First-principles data

When Ga replacing Cu (Ga(Cu)) in stannite Cu₂Se₄SnZn (substituted fraction x = 1/10) is calculated with r2SCAN+SOC (remark: doubtful), the substitution energy is 0.50 eV.
We ran SOGGA on Si substituting for Al (next to 6 Al and 8 Cu) in CoCu3Al4 (P4/mmm) (1 in 16) (remark: doubtful: it includes the strain energy of another functional's geometry) and found that its substitution energy is 0.69 eV.